According to PBEsol, SrMn2O4 in Ama2 has a volume of 11.5 Å^3/atom.

At the r2SCAN level, monoclinic La2MgBe2Si2O10 in P2_1/c, #14 shows a volume of 11.2 Å^3/atom.

At the r2SCAN level, UCoC2 in P4/nmm shows a volume of 11.0 Å^3/atom.

At the r²SCAN+rVV10 level, triclinic BaBeGe2Te6 in P1, #1 shows a volume of 32.0 Å^3/atom.

According to r2SCAN, tetragonal LaCu4Al2 in I4/mmm, #139 has a volume of 15.7 Å^3/atom.

According to r2SCAN, cubic LiTaRu2 in Fm-3m, #225 has a volume of 14.0 Å^3/atom.

According to r2SCAN, tetragonal ZrNbAs in P4/nmm, #129 has a volume of 18.4 Å^3/atom.

At the r²SCAN+U level, trigonal NaSrVO4 in P3, #143 shows a volume of 14.2 Å^3/atom.

According to r2SCAN, monoclinic LuCu5S4 in Pm, #6 has a volume of 16.7 Å^3/atom.

According to r2SCAN, orthorhombic MnPdAu in Cmmm, #65 has a volume of 15.7 Å^3/atom.

According to r2SCAN, monoclinic NiTa2Se7 in C2/m, #12 has a volume of 22.8 Å^3/atom.

According to r2SCAN, tetragonal Li2CrH7 in I4/mmm, #139 has a volume of 6.8 Å^3/atom.

At the r2SCAN level, tetragonal Sr2MgGe2 in P4/mbm, #127 (no spin) shows a volume of 27.6 Å^3/atom.

According to r²SCAN+U, tetragonal FePaO4 in I4_1/amd, #141 has a volume of 13.6 Å^3/atom.

According to HSE06+D3, LiSnF3 in R3m has a volume of 13.1 Å^3/atom.

According to r2SCAN, Ca3N2 in R-3c has a volume of 18.1 Å^3/atom.